As1 S2 Sb2 [C2/m], Fe incorporated on the Sb sublattice (3-fold site), 1 in every 12 substituted by r²SCAN+D3(BJ) -> lattice parameter along the a axis 10.70 Å, b 3.946 Å, lattice parameter c 12.37 Å, average distance from the dopant site to its 3 nearest neighbors 2.390 Å, change in average atomic volume -1.106 %
orthorhombic copper germanium selenide [Imm2], vanadium incorporated on the Cu sublattice, 1 in every 10 substituted by r2SCAN -> lattice parameter along the a axis 4.101 Å, b 11.74 Å, lattice parameter c 5.469 Å, average distance from the dopant site to its 4 nearest neighbors 2.461 Å, change in average atomic volume 1.697 %
Hf4 N8 Nb3 Ta1 [Pm] by r2SCAN -> lattice parameter along the a axis 7.616 Å, b 3.054 Å, lattice parameter c 7.652 Å
ScNi2Ge2 [I4/mmm], Hf substituting for Sc, 1 in 5 by r2SCAN -> lattice parameter along the a axis 3.874 Å, lattice parameter c 9.839 Å, average distance from the dopant site to its 16 nearest neighbors 3.054 Å, change in average atomic volume -0.771 %